Calculated properties

Task: estimate the HISS + transition-state theory with r2SCAN prefactors result for interstitial H in amorphous InGaZnO4 (cooled at 270 K/ps) (168-atom sample no. 4) (remark: a learned potential made the glass; the activation energy is too high, to judge by measurements).
Answer: log10(D [cm²/s]) (q = +1, T = 100 °C) -21.9, log10(D [cm²/s]) (q = +1, T = 200 °C) -17.6, log10(D [cm²/s]) (q = +1, T = 300 °C) -14.9 and log10(D [cm²/s]) (q = +1, T = 400 °C) -12.9

Task: estimate the HISS + transition-state theory with r2SCAN prefactors result for V_O defect in amorphous In-Ga-Zn oxide, In/Ga/Zn = 5/1/6 (simulation cell of 162 atoms, sample ID 2) (remark: a learned potential made the glass; not checked against measurements; corrected for the glass's own relaxation).
Answer: log10 of the defect diffusion coefficient in cm²/s at 300 °C, with the Fermi level at the CBM and trapping at charge 0 -14.8 and log10 of the defect diffusion coefficient in cm²/s at 400 °C, with the Fermi level at the CBM and trapping at charge 0 -12.6

Q: What does HSE06 (relaxed in HSE06) + transition-state theory with r2SCAN prefactors give for interstitial H in amorphous In-Ga-Zn-O with an In:Ga:Zn atomic ratio of 1:3:6 (simulation cell of 154 atoms, sample ID 1) (remark: a learned potential made the glass; the activation energy is too high, to judge by measurements)?
A: The log10(D [cm²/s]) (q = +1, T = 100 °C) is -17.4, the log10(D [cm²/s]) (q = +1, T = 200 °C) is -14.0, the log10(D [cm²/s]) (q = +1, T = 300 °C) is -11.8 and the log10(D [cm²/s]) (q = +1, T = 400 °C) is -10.3.

Q: What does HSE06 (relaxed in HSE06) + transition-state theory with r2SCAN prefactors give for V_O defect in amorphous In-Ga-Zn oxide, In/Ga/Zn = 1/1/4 (simulation cell of 156 atoms, sample ID 2) (remark: a learned potential made the glass; not checked against measurements; corrected for the glass's own relaxation)?
A: The log10(D [cm²/s]) (q = +2, T = 100 °C) is -19.8, the log10(D [cm²/s]) (q = +2, T = 200 °C) is -15.4, the log10(D [cm²/s]) (q = +2, T = 300 °C) is -12.6 and the log10(D [cm²/s]) (q = +2, T = 400 °C) is -10.7.

Task: estimate the HSE06 + transition-state theory with r2SCAN prefactors result for V_O defect in amorphous In-Ga-Zn oxide, In/Ga/Zn = 2/3/1 (simulation cell of 174 atoms, sample ID 2) (remark: a learned potential made the glass; not checked against measurements; corrected for the glass's own relaxation).
Answer: log10 of the defect diffusion coefficient in cm²/s at 100 °C, with the Fermi level at the CBM and trapping at charge 0 -26.6, log10 of the defect diffusion coefficient in cm²/s at 200 °C, with the Fermi level at the CBM and trapping at charge 0 -21.4, log10 of the defect diffusion coefficient in cm²/s at 300 °C, with the Fermi level at the CBM and trapping at charge 0 -18.0 and log10 of the defect diffusion coefficient in cm²/s at 400 °C, with the Fermi level at the CBM and trapping at charge 0 -15.6

Task: estimate the r2SCAN + transition-state theory result for H interstitial in an amorphous In-Ga mixed oxide (In:Ga = 1:2 by moles of metal) (simulation cell of 180 atoms, sample ID 6) (remark: a learned potential made the glass; the activation energy is too high, to judge by measurements).
Answer: log10(D [cm²/s]) (q = +1, T = 100 °C) -17.1, log10(D [cm²/s]) (q = +1, T = 200 °C) -13.9, log10(D [cm²/s]) (q = +1, T = 300 °C) -11.9 and log10(D [cm²/s]) (q = +1, T = 400 °C) -10.4

Task: estimate the HSE06 (relaxed in HSE06) + transition-state theory with r2SCAN prefactors result for V_O in a-Ga-Zn-O (Ga:Zn = 1:1) (simulation cell of 162 atoms, sample ID 4) (remark: a learned potential made the glass; not checked against measurements; corrected for the glass's own relaxation).
Answer: log10 of the defect diffusion coefficient in cm²/s at 100 °C, with the Fermi level at the CBM and trapping at charge 0 -29.3, log10 of the defect diffusion coefficient in cm²/s at 200 °C, with the Fermi level at the CBM and trapping at charge 0 -23.2, log10 of the defect diffusion coefficient in cm²/s at 300 °C, with the Fermi level at the CBM and trapping at charge 0 -19.2 and log10 of the defect diffusion coefficient in cm²/s at 400 °C, with the Fermi level at the CBM and trapping at charge 0 -16.3

Q: What does r2SCAN + transition-state theory give for interstitial H in amorphous In-Ga-Zn-O with an In:Ga:Zn atomic ratio of 2:2:1 (simulation cell of 168 atoms, sample ID 1) (remark: a learned potential made the glass; the activation energy is too high, to judge by measurements)?
A: The log10(D [cm²/s]) (q = +1, T = 100 °C) is -18.4, the log10(D [cm²/s]) (q = +1, T = 200 °C) is -14.7, the log10(D [cm²/s]) (q = +1, T = 300 °C) is -12.3 and the log10(D [cm²/s]) (q = +1, T = 400 °C) is -10.6.

Q: What does DD-PBE0 + transition-state theory with r2SCAN prefactors give for V_O defect in amorphous In-Ga-Zn oxide, In/Ga/Zn = 3/2/1 (simulation cell of 174 atoms, sample ID 7) (remark: a learned potential made the glass; not checked against measurements)?
A: The log10(D [cm²/s]) (q = +2, T = 100 °C) is -16.7, the log10(D [cm²/s]) (q = +2, T = 200 °C) is -13.6, the log10(D [cm²/s]) (q = +2, T = 300 °C) is -11.5 and the log10(D [cm²/s]) (q = +2, T = 400 °C) is -10.1.

Q: What does HISS + transition-state theory with r2SCAN prefactors give for V_O in a-Ga-Zn-O (Ga:Zn = 1:5) (simulation cell of 150 atoms, sample ID 5) (remark: a learned potential made the glass; not checked against measurements)?
A: The log10(D [cm²/s]) (q = +2, T = 100 °C) is -21.5, the log10(D [cm²/s]) (q = +2, T = 200 °C) is -17.3, the log10(D [cm²/s]) (q = +2, T = 300 °C) is -14.5 and the log10(D [cm²/s]) (q = +2, T = 400 °C) is -12.6.

Q: What does HISS + transition-state theory with r2SCAN prefactors give for interstitial H in amorphous In-Ga-Zn-O with an In:Ga:Zn atomic ratio of 1:4:1 (simulation cell of 174 atoms, sample ID 7) (remark: a learned potential made the glass; the activation energy is too high, to judge by measurements)?
A: The log10(D [cm²/s]) (q = +1, T = 100 °C) is -20.8, the log10(D [cm²/s]) (q = +1, T = 200 °C) is -16.8, the log10(D [cm²/s]) (q = +1, T = 300 °C) is -14.2 and the log10(D [cm²/s]) (q = +1, T = 400 °C) is -12.4.

Task: estimate the r2SCAN + transition-state theory result for interstitial H in amorphous In-Ga-Zn-O with an In:Ga:Zn atomic ratio of 4:2:3 (simulation cell of 168 atoms, sample ID 5) (remark: a learned potential made the glass; the activation energy is too high, to judge by measurements).
Answer: log10(D [cm²/s]) (q = +1, T = 100 °C) -20.1, log10(D [cm²/s]) (q = +1, T = 200 °C) -15.8, log10(D [cm²/s]) (q = +1, T = 300 °C) -13.1 and log10(D [cm²/s]) (q = +1, T = 400 °C) -11.1

Task: estimate the HSE06 (relaxed in HSE06) + transition-state theory with r2SCAN prefactors result for an O vacancy in amorphous In-Ga oxide (In:Ga = 1:1) (180-atom sample no. 3) (remark: a learned potential made the glass; not checked against measurements; corrected for the glass's own relaxation).
Answer: log10(D [cm²/s]) (q = +2, T = 100 °C) -24.5, log10(D [cm²/s]) (q = +2, T = 200 °C) -19.7, log10(D [cm²/s]) (q = +2, T = 300 °C) -16.5 and log10(D [cm²/s]) (q = +2, T = 400 °C) -14.3

Q: What does HSE06 (relaxed in HSE06) + transition-state theory with r2SCAN prefactors give for interstitial H in amorphous In-Ga-Zn-O with an In:Ga:Zn atomic ratio of 3:1:2 (simulation cell of 168 atoms, sample ID 1) (remark: a learned potential made the glass; the activation energy is too high, to judge by measurements)?
A: The log10(D [cm²/s]) (q = +1, T = 100 °C) is -15.0, the log10(D [cm²/s]) (q = +1, T = 200 °C) is -12.3, the log10(D [cm²/s]) (q = +1, T = 300 °C) is -10.6 and the log10(D [cm²/s]) (q = +1, T = 400 °C) is -9.4.

Task: estimate the r2SCAN + transition-state theory result for H interstitial in an amorphous In-Zn mixed oxide (In:Zn = 1:1 by moles of metal) (simulation cell of 162 atoms, sample ID 4) (remark: a learned potential made the glass; the activation energy is too high, to judge by measurements; corrected for the glass's own relaxation).
Answer: log10(D [cm²/s]) (q = +1, T = 100 °C) -21.4, log10(D [cm²/s]) (q = +1, T = 200 °C) -17.3, log10(D [cm²/s]) (q = +1, T = 300 °C) -14.6 and log10(D [cm²/s]) (q = +1, T = 400 °C) -12.7

Task: estimate the DD-PBE0 + transition-state theory with r2SCAN prefactors result for an O vacancy in amorphous In-Ga-Zn oxide (In:Ga:Zn = 2:1:1) (mean over samples) (remark: a learned potential made the glass; not checked against measurements).
Answer: log10(D [cm²/s]) (q = +2, T = 100 °C) -19.0, log10(D [cm²/s]) (q = +2, T = 200 °C) -15.3, log10(D [cm²/s]) (q = +2, T = 300 °C) -12.9 and log10(D [cm²/s]) (q = +2, T = 400 °C) -11.2

Q: What does HSE06 + transition-state theory with r2SCAN prefactors give for O-vacancy defect in amorphous In2O3 (simulation cell of 180 atoms, sample ID 4) (remark: a learned potential made the glass; not checked against measurements; the highest saddle's energy is only estimated)?
A: The log10(D [cm²/s]) (q = +2, T = 100 °C) is -16.6, the log10(D [cm²/s]) (q = +2, T = 200 °C) is -13.3, the log10(D [cm²/s]) (q = +2, T = 300 °C) is -11.2 and the log10(D [cm²/s]) (q = +2, T = 400 °C) is -9.7.

Task: estimate the HSE06 + transition-state theory with r2SCAN prefactors result for interstitial H in amorphous In-Sn-Zn-O with an In:Sn:Zn atomic ratio of 3:1:2 (simulation cell of 145 atoms, sample ID 1) (remark: a learned potential made the glass; the activation energy is too high, to judge by measurements).
Answer: log10(D [cm²/s]) (q = +1, T = 100 °C) -17.8, log10(D [cm²/s]) (q = +1, T = 200 °C) -14.6, log10(D [cm²/s]) (q = +1, T = 300 °C) -12.4 and log10(D [cm²/s]) (q = +1, T = 400 °C) -10.9

Task: estimate the DD-PBE0 + transition-state theory with r2SCAN prefactors result for H interstitial in an amorphous In-Zn mixed oxide (In:Zn = 1:2 by moles of metal) (simulation cell of 156 atoms, sample ID 1) (remark: a learned potential made the glass; the activation energy is too high, to judge by measurements).
Answer: log10(D [cm²/s]) (q = +1, T = 100 °C) -16.4, log10(D [cm²/s]) (q = +1, T = 200 °C) -13.3, log10(D [cm²/s]) (q = +1, T = 300 °C) -11.2 and log10(D [cm²/s]) (q = +1, T = 400 °C) -9.7

Task: estimate the DD-PBE0 + transition-state theory with r2SCAN prefactors result for interstitial H in amorphous Ga-Zn oxide (Ga:Zn = 5:1) (174-atom sample no. 3) (remark: a learned potential made the glass; the activation energy is too high, to judge by measurements).
Answer: log10(D [cm²/s]) (q = +1, T = 100 °C) -20.2, log10(D [cm²/s]) (q = +1, T = 200 °C) -16.1, log10(D [cm²/s]) (q = +1, T = 300 °C) -13.5 and log10(D [cm²/s]) (q = +1, T = 400 °C) -11.6

Task: estimate the DD-PBE0 + transition-state theory with r2SCAN prefactors result for V_O in a-In-Zn-O (In:Zn = 1:3) (simulation cell of 153 atoms, sample ID 4) (remark: a learned potential made the glass; not checked against measurements).
Answer: log10(D [cm²/s]) (q = +2, T = 100 °C) -18.1, log10(D [cm²/s]) (q = +2, T = 200 °C) -14.9, log10(D [cm²/s]) (q = +2, T = 300 °C) -12.8 and log10(D [cm²/s]) (q = +2, T = 400 °C) -11.4

Q: What does r2SCAN + transition-state theory give for interstitial H in amorphous In-Ga oxide (In:Ga = 3:1) (180-atom sample no. 1) (remark: a learned potential made the glass; the activation energy is too high, to judge by measurements)?
A: The log10(D [cm²/s]) (q = +1, T = 100 °C) is -19.1, the log10(D [cm²/s]) (q = +1, T = 200 °C) is -15.3, the log10(D [cm²/s]) (q = +1, T = 300 °C) is -12.8 and the log10(D [cm²/s]) (q = +1, T = 400 °C) is -11.0.

Task: estimate the HSE06 (relaxed in HSE06) + transition-state theory with r2SCAN prefactors result for interstitial H in amorphous In-Ga-Zn oxide (In:Ga:Zn = 1:3:2) (168-atom sample no. 6) (remark: a learned potential made the glass; the activation energy is too high, to judge by measurements).
Answer: log10 of the defect diffusion coefficient in cm²/s at 100 °C, with the Fermi level at the CBM and trapping at charge -1 -16.0, log10 of the defect diffusion coefficient in cm²/s at 200 °C, with the Fermi level at the CBM and trapping at charge -1 -12.7, log10 of the defect diffusion coefficient in cm²/s at 300 °C, with the Fermi level at the CBM and trapping at charge -1 -10.6 and log10 of the defect diffusion coefficient in cm²/s at 400 °C, with the Fermi level at the CBM and trapping at charge -1 -9.2

Q: What does DD-PBE0 + transition-state theory with r2SCAN prefactors give for V_O in a-Ga-Zn-O (Ga:Zn = 2:1) (simulation cell of 168 atoms, sample ID 3) (remark: a learned potential made the glass; not checked against measurements)?
A: The log10(D [cm²/s]) (q = +2, T = 100 °C) is -25.9, the log10(D [cm²/s]) (q = +2, T = 200 °C) is -20.5, the log10(D [cm²/s]) (q = +2, T = 300 °C) is -17.0 and the log10(D [cm²/s]) (q = +2, T = 400 °C) is -14.5.